First-principles data

| crystal | space group | system | functional | result |
|---|---|---|---|---|
| pentatungsten trisilicide | C2/c, no. 15 | Re(W) defect (6-fold site), 1 in 20 | PBEsol | electronic density of states near the Fermi level (within about 0.4 eV) 0.610 states/eV per atom |
| PdBaSb₂ | P2₁/m, no. 11 | neutral Bᵢ defect, 32-atom cell | MGGAC | electronic density of states near the Fermi level (within about 0.4 eV) 0.361 states/eV per atom |
| CuPd₂Mg | I4/mmm, no. 139 | - | PBEsol | electronic density of states near the Fermi level (within about 0.4 eV) 0.245 states/eV per atom |
| CaPd12Sn3 | P4/mmm | Pb substituting for Sn (site 2 of 2), 1 in 6 | HSE06 | electronic density of states near the Fermi level (within about 0.4 eV) 0.284 states/eV per atom |
| Sc₅SbBi₄ | Immm, no. 71 | neutral V(Bi) defect (site 1 of 2), 30-atom cell | r²SCAN | electronic density of states near the Fermi level (within about 0.4 eV) 0.287 states/eV per atom |
| Ni₄Sr₃Ge₄ | I4̄3m, no. 217 | neutral Ge(Ni) defect, 33-atom cell | PBEsol | electronic density of states near the Fermi level (within about 0.4 eV) 0.571 states/eV per atom |
| HfY₂P₃ | I4/mmm, no. 139 | neutral V(Y) defect, 30-atom cell | MS-PBEl | electronic density of states near the Fermi level (within about 0.4 eV) 0.168 states/eV per atom |
| Sc2AuAl3 | R-3m | neutral Al-on-Sc antisite, 24-atom cell | HSEsol | electronic density of states near the Fermi level (within about 0.4 eV) 0.500 states/eV per atom |
| InPtZr₆ | Pm3̄, no. 200 | - | r²SCAN | electronic density of states near the Fermi level (within about 0.4 eV) 0.970 states/eV per atom |
| Mg9In2Al | P4/mmm | neutral Al interstitial, 48-atom cell | optB86b-vdW | electronic density of states near the Fermi level (within about 0.4 eV) 0.397 states/eV per atom |
| Ni₄YAs₂ | P4₂/mnm, no. 136 | neutral Ni(As) defect, 28-atom cell | PBEsol | electronic density of states near the Fermi level (within about 0.4 eV) 0.840 states/eV per atom |
| Ni₄Pd₃Co | Pm, no. 6 | - | r²SCAN | electronic density of states near the Fermi level (within about 0.4 eV) 0.983 states/eV per atom; spin polarisation in the vicinity of the Fermi level -71.52 %; maximum spin magnetic moment on a single atom 2.093 μB |
| InAg₅ | R32, no. 155 | Cd(In) defect, 1 in 4 | r²SCAN | electronic density of states near the Fermi level (within about 0.4 eV) 0.248 states/eV per atom |
| TaBa₂S₂Se₂ | I4/mmm, no. 139 | neutral V(Se) defect, 35-atom cell | PBEsol | electronic density of states near the Fermi level (within about 0.4 eV) 0.423 states/eV per atom |
| Nb₂Ta₃TiC₃ | P3m1, no. 156 | neutral V(Ti) defect, 36-atom cell | r2SCAN+D3(BJ)-ATM | electronic density of states near the Fermi level (within about 0.4 eV) 0.428 states/eV per atom |
| AlZn₂Ag₉ | P4/mmm, no. 123 | neutral V(Ag) defect (site 3 of 4), 24-atom cell | HSE06 | electronic density of states near the Fermi level (within about 0.4 eV) 0.250 states/eV per atom |
| Ni₂PdPt₃Fe₆ | P4/mmm, no. 123 | Cr(Fe) defect (site 1 of 3), 16.7% Cr | r²SCAN | electronic density of states near the Fermi level (within about 0.4 eV) 0.744 states/eV per atom; spin polarisation in the vicinity of the Fermi level -34.71 %; net spin magnetic moment per cell 21.13 μB; maximum spin magnetic moment on a single atom 3.273 μB |
| RuTaGe | P6̄m2, no. 187 | - | PBEsol | electronic density of states near the Fermi level (within about 0.4 eV) 0.520 states/eV per atom |
| BiGa₃ | P4mm, no. 99 | Ge(Ga) defect (next to 4 Bi and 4 Ga), 1 in 24 | PBEsol | electronic density of states near the Fermi level (within about 0.4 eV) 0.443 states/eV per atom |
| TiZrCSe | P6̄m2, no. 187 | neutral Nᵢ defect, 32-atom cell | r²SCAN | electronic density of states near the Fermi level (within about 0.4 eV) 0.304 states/eV per atom |
| Sc2Rh4Ag2B | I4/mmm | - | LDA | electronic density of states near the Fermi level (within about 0.4 eV) 0.394 states/eV per atom |
| Y₆SbP₂S₃ | P1̄, no. 2 | Cl(S) defect (site 2 of 2), 1 in 9 | PBEsol | electronic density of states near the Fermi level (within about 0.4 eV) 0.333 states/eV per atom |
| MoReW₂S₆Se₂ | - | two-dimensional (2D) nanosheet | GFN1-xTB (tight binding) | electronic density of states near the Fermi level (within about 0.4 eV) 0.254 states/eV per atom |
| Ga₉Cu₂Y₃ | C2/m, no. 12 | Sn(Ga) defect (6-fold site), 1 in 18 | LDA | electronic density of states near the Fermi level (within about 0.4 eV) 0.316 states/eV per atom |
| Rh₉Nb₂Sc | P4/mmm, no. 123 | - | vdW-DF-cx | electronic density of states near the Fermi level (within about 0.4 eV) 0.812 states/eV per atom |
| Ag₄Pt₇IrZr₄ | C2, no. 5 | far pair | WC | electronic density of states near the Fermi level (within about 0.4 eV) 0.379 states/eV per atom |
| Ba5Ca | P4/mmm | - | PBEsol | electronic density of states near the Fermi level (within about 0.4 eV) 1.457 states/eV per atom |
| CuY₂Mg₃ | P6₃/mmc, no. 194 | Mn(Mg) defect, 5.56% Mn | PBEsol | electronic density of states near the Fermi level (within about 0.4 eV) 1.009 states/eV per atom; spin polarisation in the vicinity of the Fermi level -6.28 %; net spin magnetic moment per cell 2.411 μB; maximum spin magnetic moment on a single atom 3.361 μB |
| Bi2Te3-type indium(III) telluride | - | Au(In) defect, 7.14% Au | r2SCAN+D3(BJ) | electronic density of states near the Fermi level (within about 0.4 eV) 0.341 states/eV per atom |
| Ca2ScPd4Ge3 | P-4m2 | - | TM | electronic density of states near the Fermi level (within about 0.4 eV) 0.572 states/eV per atom |
| SnCo₅Fe₃Ta₃ | Cm, no. 8 | - | PBEsol | electronic density of states near the Fermi level (within about 0.4 eV) 1.163 states/eV per atom; spin polarisation in the vicinity of the Fermi level -22.37 %; maximum spin magnetic moment on a single atom 1.812 μB; E_mix (ref. Ta₃Fe₈Sn and Ta₃Co₈Sn, both R3m) 0.402 meV atom⁻¹ |
| ZnTa₄C₂P | P6̄m2, no. 187 | In(Zn) defect, 1 in 4 | PBEsol | electronic density of states near the Fermi level (within about 0.4 eV) 0.331 states/eV per atom |